First-principles data

Within DFT (r2SCAN), a (20-1)-oriented surface of AgCu3F6 (#12) (top layer 2 F, then F, pattern: 1 of 2 that end so) is found to have a surface energy of 0.32 J/m².
Within r²SCAN with HSE06 band edges, Mg at the Li position (Mg_{Li}) in ferroelectric LiO3Ta (#161) (in the growth that favours it most) (remark: further charges may be stable) is found to have a formation energy with Fermi level at valence band top (charge +1) of -4.34 eV.
Within hybrid DFT (HSE06), a F–Be defect pair (F_{i}–Be_{Si}) in 4H-CSi (remark: Be_Si–F_i can rearrange into a lower defect) is found to have a net spin moment (charge 0) of 1 μB, a net spin moment (charge -1) of 0 μB and a net spin moment (charge -3) of 0 μB.
A (10-1)-oriented surface of C8H12Li2N2O13 (#11) (top layer LiO2, then H6O2, from the bulk band edges) was studied in r²SCAN+rVV10, where its electron affinity equals 4.42 eV.
Within DFT (r2SCAN), a (100)-oriented surface of lacunar spinel GeS8V4 (top layer 2 S, then 2 S and 2 V, from the bulk band edges) is found to have an electron affinity of 5.15 eV.
A (110)-oriented surface of AgF5Pd (#71) (top layer F, then F and AgPdF2) was studied in DFT (r2SCAN), where its work function equals 8.39 eV.
Within DFT (r2SCAN), a (010)-oriented surface of Ba3O20Si4TeZn6 (#12) (top layer Si2O4, then Zn2O2, from the bulk band edges) is found to have an electron affinity of 3.40 eV.
Within r²SCAN+rVV10, a (100)-oriented surface of Ag2STe2 (#12) (top layer Te, then Ag) is found to have an outer atoms move out from slab middle (Te) of 0.11 Å.
An Y–Ga defect pair (Y_{Hf}–Ga_{Hf}) in ordered Hf0.5Zr0.5O2 (#7) (an ordered alloy) was studied in hybrid DFT (HSE06) (remark: the host may rearrange around Ga_Hf–Y_Hf(+1); the host may rearrange around Ga_Hf–Y_Hf(0)), where its transition level above valence band (+1/0) equals 0.89 eV and its transition level below conduction band (+1/0) equals 4.69 eV.
N on O's site in Y3O4Br (Cmcm) (site 8f at 0 0.27 0.09) was studied in r²SCAN with HSE06 band edges, where its transition level above valence band (+3/+2) equals 0.82 eV, its transition level below conduction band (+3/+2) equals 4.95 eV, its transition level above valence band (0/-1) equals 2.32 eV and its transition level below conduction band (0/-1) equals 3.46 eV.
C on P's site in RuSi4P4 (P1) (site 1a at 0.77 0.64 0.56, in the growth that favours it most) was studied in r²SCAN with HSE06 band edges, where its formation energy with Fermi level in mid gap equals 1.35 eV.
Within r²SCAN+U, double perovskite La2NiO6Pt is found to have a volume of 12.5 Å³ per atom.
A Zr–F defect pair (Zr_{Al}–F_{O}) in α-Al2O3 (#167) was studied in PBE0 (remark: some electrons of F_O–Zr_Al(-3) may be the host's own), where its transition level above valence band (-2/-3) equals 8.10 eV.
A random alloy of Y0.7Sc1.3Si2O7 (C2/m) was studied in DFT (r2SCAN) (remark: The cell didn't keep the structure that is given, since the atoms of one kind of site moved 0.12 Å together, so its values are those of a distorted form), where its volume equals 12.0 Å³ per atom.
Within r²SCAN with HSE06 band edges, a vacant Sn site (Vac_{Sn}) in Ag2BeS4Sn (#82) (remark: further charges may be stable) is found to have a transition level above valence band (+2/+1) of 0.49 eV, a transition level below conduction band (+2/+1) of 1.59 eV, a transition level above valence band (+1/-1) of 1.11 eV, a transition level below conduction band (+1/-1) of 0.97 eV, a transition level above valence band (-1/-2) of 1.36 eV and a transition level below conduction band (-1/-2) of 0.72 eV.
Within hybrid DFT (HSE06), a native S interstitial (S_{i}) in Mg6S5Se (#12) (remark: further charges may be stable) is found to have a transition level above valence band (0/-2) of 3.49 eV and a transition level below conduction band (0/-2) of 0.05 eV.